Task: estimate the LDA result for Ru₂Co₂CuAl₅ (No. 123).
Answer: DOS within ~0.4 eV of E_F 0.484 states/eV per atom